Computed values

gaseous Zr(NMe2) (name: (dimethylamido)zirconium) was studied in PBE0-D3(BJ)//ωB97X-D3(BJ) (remark: a ground state's spin is unsure), where its electronic energy of the quartet relative to the doublet equals -0.01 eV. Within r2SCAN-D4//ωB97X-D3(BJ), gaseous Ti(OiPr)2⁻ (doublet, anion of: diisopropoxotitanium) is found to have an electronic energy of the quartet relative to the doublet of 0.28 eV.